First-principles data

Q: What does PBEsol+SOC give for intermetallic Pd6NiAl2 (space group Fmmm)?
A: The D(E) averaged from about 0.2 eV below to about 0.2 eV above E_F is 0.618 states/eV per atom.

Task: estimate the mBEEF result for intermetallic Ba2Ni4Zn3Ga (space group P-4m2) (on the lattice of Ba2Au4Zn3Ga).
Answer: D(E) averaged from about 0.2 eV below to about 0.2 eV above E_F 0.558 states/eV per atom

Q: What does optB88-vdW give for intermetallic Rh3Ag2Cu2 (space group I4mm)?
A: The D(E) averaged from about 0.2 eV below to about 0.2 eV above E_F is 1.039 states/eV per atom.

Q: What does PBEsol+SOC give for intermetallic Cr2FePtNi2 (space group P4mm)?
A: The D(E) averaged from about 0.2 eV below to about 0.2 eV above E_F is 1.101 states/eV per atom, the largest single-site spin moment (m_max) is 2.549 Bohr magnetons and the maximum absolute site-resolved orbital moment m_orb is 0.067 Bohr magnetons.